{"formula": "Mg2Zr2Ti", "sg": "I4/mmm", "case": "Va_Mg^× center, 65-atom cell, chemical potentials of the pure elements", "xc": "SOGGA", "remark": "doubtful: it includes the strain energy of another functional's geometry", "formation energy [eV]": 1.5}
{"formula": "MgSc2Hf", "sg": "R-3m", "case": "(10-10) surface, 3.7 Å film", "xc": "GGA-PBEsol", "remark": "doubtful: a label or description may not fit the structure that was computed", "near-Fermi-level density of states (DOS, window half-width ≈ 0.2 eV) [states/eV per atom]": 1.857}
{"formula": "scheelite ErCrO4", "case": "(001) slab, film 5.6 angstroms in thickness", "xc": "GGA-PBEsol", "near-Fermi-level density of states (DOS, window half-width ≈ 0.2 eV) [states/eV per atom]": 1.673, "largest atomic spin magnetic moment [μB]": 2.596}
{"formula": "InGa4AsSb4", "sg": "Cm", "xc": "r²SCAN", "ΔEf [eV/atom]": -0.2}